| Formula | Space group | Case | Method | Remark | Result |
|---|---|---|---|---|---|
| rock-salt TiC | Fm-3m | mobile electrons | HSE06 + spin-orbit coupling | - | thermoelectric power at 900 K and a carrier density of 1e+18 cm⁻³ -9 uV/K; thermoelectric power at 900 K and a carrier density of 1e+19 cm⁻³ -9 uV/K; thermoelectric power at 900 K and a carrier density of 1e+20 cm⁻³ -9 uV/K; thermoelectric power at 900 K and a carrier density of 1e+21 cm⁻³ -10 uV/K |
| AgIn₂AsTe₂ | I-4m2 | positive charge carriers (holes) | HSE06 + spin-orbit coupling | - | thermoelectric power at 900 K and a carrier density of 1e+18 cm⁻³ -87 uV/K; thermoelectric power at 900 K and a carrier density of 1e+19 cm⁻³ 338 uV/K; thermoelectric power at 900 K and a carrier density of 1e+20 cm⁻³ 237 uV/K; thermoelectric power at 900 K and a carrier density of 1e+21 cm⁻³ 108 uV/K |
| CaLu2O4 | Pnma | holes | r²SCAN + spin-orbit coupling | - | thermoelectric power at 900 K and a carrier density of 1e+18 cm⁻³ 811 uV/K; thermoelectric power at 900 K and a carrier density of 1e+19 cm⁻³ 613 uV/K; thermoelectric power at 900 K and a carrier density of 1e+20 cm⁻³ 416 uV/K; thermoelectric power at 900 K and a carrier density of 1e+21 cm⁻³ 225 uV/K |
| cadmoselite (CdSe) | - | positive charge carriers (holes) | r²SCAN + spin-orbit coupling | The undoped crystal's own electrons and holes change the coefficient by 10 μV/K or more up to 10¹⁸ per cm³ at 900 K, and the second set's often at heavier doping and lower temperature too. Those values hang on the gap, and on giving electrons and holes the same relaxation time. r2SCAN usually makes a gap too narrow. HSE06 gives these bands a gap of 1.45 eV | thermoelectric power at 900 K and a carrier density of 1e+18 cm⁻³ 655 uV/K; thermoelectric power at 900 K and a carrier density of 1e+19 cm⁻³ 478 uV/K; thermoelectric power at 900 K and a carrier density of 1e+20 cm⁻³ 286 uV/K; thermoelectric power at 900 K and a carrier density of 1e+21 cm⁻³ 130 uV/K |
| K₂SbF₅ | Cmcm | positive charge carriers (holes) | r²SCAN + spin-orbit coupling | The holes are so heavy that they may hop rather than move in bands, which the calculation assumes | thermoelectric power at 900 K and a carrier density of 1e+18 cm⁻³ 826 uV/K; thermoelectric power at 900 K and a carrier density of 1e+19 cm⁻³ 628 uV/K; thermoelectric power at 900 K and a carrier density of 1e+20 cm⁻³ 429 uV/K; thermoelectric power at 900 K and a carrier density of 1e+21 cm⁻³ 229 uV/K |
| NaDyS₂ | R-3m | mobile electrons | r²SCAN + spin-orbit coupling | - | thermoelectric power at 900 K and a carrier density of 1e+18 cm⁻³ -680 uV/K; thermoelectric power at 900 K and a carrier density of 1e+19 cm⁻³ -482 uV/K; thermoelectric power at 900 K and a carrier density of 1e+20 cm⁻³ -287 uV/K; thermoelectric power at 900 K and a carrier density of 1e+21 cm⁻³ -119 uV/K |
| Na₂TeO₃ | P2₁/c | positive charge carriers (holes) | r²SCAN + spin-orbit coupling | - | thermoelectric power at 900 K and a carrier density of 1e+18 cm⁻³ 703 uV/K; thermoelectric power at 900 K and a carrier density of 1e+19 cm⁻³ 505 uV/K; thermoelectric power at 900 K and a carrier density of 1e+20 cm⁻³ 308 uV/K; thermoelectric power at 900 K and a carrier density of 1e+21 cm⁻³ 129 uV/K |
| rhombohedral AgBiSe₂ | - | positive charge carriers (holes) | r²SCAN + spin-orbit coupling | The undoped crystal's own electrons and holes change the coefficient by 10 μV/K or more up to 10¹⁸ per cm³ at 300 K, up to 10¹⁹ at 600 K and up to 10²⁰ at 900 K, and the second set's often at heavier doping and lower temperature too. Those values hang on the gap, and on giving electrons and holes the same relaxation time. r2SCAN usually makes a gap too narrow. HSE06 gives these bands a gap of 0.38 eV | thermoelectric power at 900 K and a carrier density of 1e+18 cm⁻³ 123 uV/K; thermoelectric power at 900 K and a carrier density of 1e+19 cm⁻³ 160 uV/K; thermoelectric power at 900 K and a carrier density of 1e+20 cm⁻³ 284 uV/K; thermoelectric power at 900 K and a carrier density of 1e+21 cm⁻³ 149 uV/K |
| K2TiSi6O15 | P-1 | holes | HSE06 + spin-orbit coupling | - | thermoelectric power at 900 K and a carrier density of 1e+18 cm⁻³ 774 uV/K; thermoelectric power at 900 K and a carrier density of 1e+19 cm⁻³ 575 uV/K; thermoelectric power at 900 K and a carrier density of 1e+20 cm⁻³ 376 uV/K; thermoelectric power at 900 K and a carrier density of 1e+21 cm⁻³ 173 uV/K |
| Bi4Te5S | Cm | electrons | r²SCAN + spin-orbit coupling | The undoped crystal's own electrons and holes change the coefficient by 10 μV/K or more up to 10¹⁹ per cm³ at 300 K, up to 10¹⁹ at 600 K and up to 10²⁰ at 900 K, and the second set's often at heavier doping and lower temperature too. Those values hang on the gap, and on giving electrons and holes the same relaxation time. r2SCAN usually makes a gap too narrow. HSE06 gives these bands a gap of 0.04 eV | thermoelectric power at 900 K and a carrier density of 1e+18 cm⁻³ -9 uV/K; thermoelectric power at 900 K and a carrier density of 1e+19 cm⁻³ -23 uV/K; thermoelectric power at 900 K and a carrier density of 1e+20 cm⁻³ -93 uV/K |
| BaSi2 | P4332 | holes | r²SCAN + spin-orbit coupling | The undoped crystal's own electrons and holes change the coefficient by 10 μV/K or more up to 10¹⁸ per cm³ at 300 K, up to 10²⁰ at 600 K and up to 10²⁰ at 900 K, and the second set's often at heavier doping and lower temperature too. Those values hang on the gap, and on giving electrons and holes the same relaxation time. r2SCAN usually makes a gap too narrow. HSE06 gives these bands a gap of 0.36 eV | thermoelectric power at 900 K and a carrier density of 1e+18 cm⁻³ 102 uV/K; thermoelectric power at 900 K and a carrier density of 1e+19 cm⁻³ 109 uV/K; thermoelectric power at 900 K and a carrier density of 1e+20 cm⁻³ 142 uV/K; thermoelectric power at 900 K and a carrier density of 1e+21 cm⁻³ 66 uV/K |
| AgInTeS₄ | Imma | mobile electrons | r²SCAN + spin-orbit coupling | The undoped crystal's own electrons and holes change the coefficient by 10 μV/K or more up to 10¹⁸ per cm³ at 900 K, and the second set's often at heavier doping and lower temperature too. Those values hang on the gap, and on giving electrons and holes the same relaxation time. r2SCAN usually makes a gap too narrow. HSE06 gives these bands a gap of 1.16 eV | thermoelectric power at 900 K and a carrier density of 1e+18 cm⁻³ -385 uV/K; thermoelectric power at 900 K and a carrier density of 1e+19 cm⁻³ -365 uV/K; thermoelectric power at 900 K and a carrier density of 1e+20 cm⁻³ -190 uV/K; thermoelectric power at 900 K and a carrier density of 1e+21 cm⁻³ -59 uV/K |
| Y₂CH₂ | P-3m1 | positive charge carriers (holes) | HSE06 + spin-orbit coupling | - | thermoelectric power at 900 K and a carrier density of 1e+18 cm⁻³ -36 uV/K; thermoelectric power at 900 K and a carrier density of 1e+19 cm⁻³ -33 uV/K; thermoelectric power at 900 K and a carrier density of 1e+20 cm⁻³ 2 uV/K |
| Na₂PdC₂ | P-3m1 | positive charge carriers (holes) | r²SCAN + spin-orbit coupling | The undoped crystal's own electrons and holes change the coefficient by 10 μV/K or more up to 10¹⁹ per cm³ at 900 K, and the second set's often at heavier doping and lower temperature too. Those values hang on the gap, and on giving electrons and holes the same relaxation time. r2SCAN usually makes a gap too narrow. HSE06 gives these bands a gap of 1.49 eV | thermoelectric power at 900 K and a carrier density of 1e+18 cm⁻³ 135 uV/K; thermoelectric power at 900 K and a carrier density of 1e+19 cm⁻³ 605 uV/K; thermoelectric power at 900 K and a carrier density of 1e+20 cm⁻³ 428 uV/K; thermoelectric power at 900 K and a carrier density of 1e+21 cm⁻³ 236 uV/K |
| SnS | Cmc21 | holes | HSE06 + spin-orbit coupling | - | thermoelectric power at 900 K and a carrier density of 1e+18 cm⁻³ 619 uV/K; thermoelectric power at 900 K and a carrier density of 1e+19 cm⁻³ 422 uV/K; thermoelectric power at 900 K and a carrier density of 1e+20 cm⁻³ 242 uV/K; thermoelectric power at 900 K and a carrier density of 1e+21 cm⁻³ 120 uV/K |
| InAlP₂ | I-42d | positive charge carriers (holes) | HSE06 + spin-orbit coupling | - | thermoelectric power at 900 K and a carrier density of 1e+18 cm⁻³ 716 uV/K; thermoelectric power at 900 K and a carrier density of 1e+19 cm⁻³ 518 uV/K; thermoelectric power at 900 K and a carrier density of 1e+20 cm⁻³ 322 uV/K; thermoelectric power at 900 K and a carrier density of 1e+21 cm⁻³ 144 uV/K |